Calculated properties

PET-OMat-S (machine-learned potential) run on rhombohedral InBPSb (No. 160), neutral point defect V_B, 28-atom host supercell, chemical potentials taken from the elemental phases finished: formation energy = 0.67 eV
GGA-PBE run on (101̄1)-oriented rhombohedral Ga₃Ge₂ surface (No. 166), 5.3 Å thin film finished: work function = 4.03 eV
r2SCAN+SOC run on monoclinic WTaSi₄ (No. 12), neutral point defect V_W, 36-atom host supercell, chemical potentials taken from the elemental phases (remark: doubtful: it includes the strain energy of another functional's geometry) finished: formation energy = 4.00 eV
GGA-PBE run on orthorhombic barium hydride (BaH₂) (No. 62), (001)-oriented surface, 3.9 Å thin film (remark: doubtful: it includes the strain energy of another functional's geometry) finished: surface energy = 0.43 J/m²
GGA-PBEsol run on tetragonal InPt₄La (No. 119), neutral point defect V_La, +1% biaxial strain in the (001) plane, 24-atom supercell (remark: doubtful: the average over energy may be far from the value at the Fermi level itself, and can even change the other way) finished: density of states within about 0.4 eV of the Fermi level = 0.430 states/eV per atom
GGA-PBEsol run on hafnium disilicide (HfSi₂), (001) thin film, ~9 Å thick, outermost Hf replaced by Ti finished: work function = 4.62 eV
GGA-PBEsol run on (100)-oriented monoclinic NbTiGeSi₃ surface (No. 5), 8.4 Å thin film finished: surface energy = 2.04 J/m²
HSEsol run on LaSc2RuO6 (R3), Zr substituting for Sc (site 2 of 2), 25% Zr finished: computed widest gap near the Fermi level = 1.486 eV, computed gap between filled and empty levels = 0.781 eV, net spin moment of the cell = 1 μB, largest spin moment on one atom = 0.856 μB
GGA-PBE run on WMoAl10 (P312), Sn substituting for Al (site 3 of 5), 1 in 30 finished: density of states within about 0.4 eV of the Fermi level = 0.205 states/eV per atom
LAK run on orthorhombic In₇Au₄Sb (No. 38), neutral point defect V_In (site 2 of 5), 24-atom host supercell, chemical potentials taken from the elemental phases (remark: doubtful: it includes the strain energy of another functional's geometry) finished: formation energy = 0.05 eV
rSCAN run on monoclinic Al₅ScN₆ (No. 12), point defect S_N (site 2 of 2), 1/18 substitution finished: computed widest gap near the Fermi level = 3.128 eV, computed gap between filled and empty levels = 0.000 eV
GGA-PBE run on monoclinic zirconium germanate (ZrGeO₄) (No. 12) (remark: doubtful: it includes the strain energy of another functional's geometry) finished: formation energy = -2.46 eV per atom
GGA-PBE run on rhombohedral Si₂CGe (No. 160), neutral point defect C_Ge (site 1 of 2), supercell of 32 atoms finished: density of states within about 0.4 eV of the Fermi level = 0.194 states/eV per atom
optB88-vdW run on (112̄0)-oriented anti-CdCl2-type cesium oxide surface (No. 166), 4.1 Å thin film finished: electron affinity = 1.60 eV [experimental value: Cs2O (R-3m): electron affinity = 0.6 eV (n-type)]
HSEsol run on LaTaN2O (Fmmm), (110) surface, 11.2 Å film finished: computed band gap = 2.11 eV [experimental value: bulk LaTaN2O (phase not stated): optical gap = 2.0 eV (powder, diffuse reflectance onset)]
PBE+D3(BJ) run on monoclinic GaIn₅Se₆ (No. 8) finished: hole mass (harmonic mean over directions) = 0.114 m_e